| crystal | case | functional | remark | transition level above valence band of 4H-SiC (0/-1) [eV] | transition level below conduction band of 4H-SiC (0/-1) [eV] | transition level above valence band of amorphous SiO2 (0/-1) [eV] | transition level below conduction band of amorphous SiO2 (0/-1) [eV] | transition level above valence band of 4H-SiC (-1/-2) [eV] | transition level below conduction band of 4H-SiC (-1/-2) [eV] |
|---|---|---|---|---|---|---|---|---|---|
| near-interface oxygen vacancy at SiO2/4H-SiC(1-100) | within a-SiO2, 1.2 Å beyond interface 2, first shell of 2 Si | HSE | one site in one model; a metastable level; the defect moves or rebonds away from this site; this method missed its lab check | 2.62 | 0.52 | 5.08 | 2.39 | 2.39 | 0.74 |